Calculated properties

[CCSD(T)//ωB97X-D3(BJ)] gaseous PhNO2, name: nitrobenzene (remark: not checked against measurements): vertical first electron affinity = 0.45 eV, VDE of the anion = 1.14 eV
[CCSD(T)//ωB97X-D3(BJ)] gaseous VO(OH)3, name: trihydroxooxovanadium (remark: not checked against measurements; a large triples correction): vertical first electron affinity = 0.26 eV, EA_ad = 1.32 eV, VDE of the anion = 2.33 eV
[ωB97M-V//ωB97X-D3(BJ)] gaseous VI, name: vanadium monoiodide (remark: not checked against measurements; probably a little low, as the bonds to iodine come out too short): vertical first electron affinity = 1.19 eV
[ωB97M-V//ωB97X-D3(BJ)] gaseous OsO3, name: osmium trioxide (remark: not checked against measurements; unsure, as CCSD(T) disagrees): vertical first electron affinity = 2.28 eV, VDE of the anion = 2.89 eV
[B2GP-PLYP-D3(BJ)//ωB97X-D3(BJ)] gaseous Ti(C5Me5)(OMe), name: methoxo(pentamethylcyclopentadienyl)titanium (remark: not checked against measurements; an electronic state is unsure): vertical first electron affinity = -0.12 eV
[ωB97M-V//ωB97X-D3(BJ)] gaseous TeHI, name: hydridoiodotellurium (remark: not checked against measurements; probably a little low, as the bonds to iodine come out too short): vertical first electron affinity = 0.88 eV, VDE of the anion = 2.63 eV
[PBE0-D3(BJ)//ωB97X-D3(BJ)] gaseous MoMe(CO), name: carbonyl(methyl)molybdenum (remark: not checked against measurements; an electronic state is unsure): vertical first electron affinity = 0.66 eV
[B2GP-PLYP-D3(BJ)//ωB97X-D3(BJ)] gaseous NbI, name: niobium monoiodide (remark: not checked against measurements; probably a little low, as the bonds to iodine come out too short): vertical first electron affinity = 1.03 eV
[CCSD(T)//ωB97X-D3(BJ)] gaseous SiHI, name: iodosilylene (remark: not checked against measurements): vertical first electron affinity = 1.27 eV, EA_ad = 1.48 eV, VDE of the anion = 1.54 eV
[PBE0-D3(BJ)//ωB97X-D3(BJ)] gaseous CoH(CO)3, name: tricarbonylhydridocobalt (remark: not checked against measurements): vertical first electron affinity = 1.16 eV
[CCSD(T)//ωB97X-D3(BJ)] gaseous LaI2(OH), name: hydroxodiiodolanthanum (remark: not checked against measurements; probably a little low, as the bonds to iodine come out too short): vertical first electron affinity = 1.19 eV, VDE of the anion = 1.34 eV
[PBE0-D3(BJ)//ωB97X-D3(BJ)] gaseous RuI2, name: ruthenium diiodide (remark: not checked against measurements; probably a little low, as the bonds to iodine come out too short): vertical first electron affinity = 2.73 eV, VDE of the anion = 2.81 eV